Computed values

DFT-PBEsol predicts that Mg substituting for Ge in A15 Mo3Ge in Pm-3n (1 in 8) has a ΔE_sub of 1.43 eV.
WC predicts that Mn substituting for Co in CaCoSi in P4/nmm (1 in 8) (remark: doubtful: it includes the strain energy of another functional's geometry) has a ΔE_sub of 0.52 eV.
BLYP predicts that a substitutional Pb impurity at the Al site (PbAl) in Ta5AlSi2 in Fmmm (1 in 4) (remark: doubtful: it includes the strain energy of another functional's geometry) has a ΔE_sub of 2.57 eV.
PET-OMAD-S (machine-learned potential) predicts that a substitutional Ge impurity at the Te site (GeTe) in NaCl-type tin telluride (1 in 16) has a ΔE_sub of 1.27 eV.
hybrid DFT (HSE06) predicts that Ag substituting for In in CuIn2Bi2 in C2/c (1 in 12) (remark: doubtful) has a ΔE_sub of 0.31 eV.
DFT-PBEsol predicts that a substitutional Co impurity at the Ir site (CoIr) in Ba6IrPt2 in R-3 (1 in 4) has a ΔE_sub of 1.46 eV.
hybrid DFT (HSE06) gives Cl substituting for Se (site 1 of 2) in Pd3CuSe6 in R3 (1 in 24) a ΔE_sub of -0.22 eV.
DFT (r2SCAN) gives I substituting for Te (site 2 of 2) in mitrofanovite Pt3Te4 in R-3m (1 in 16) (remark: doubtful: it includes the strain energy of another functional's geometry) a ΔE_sub of 0.57 eV.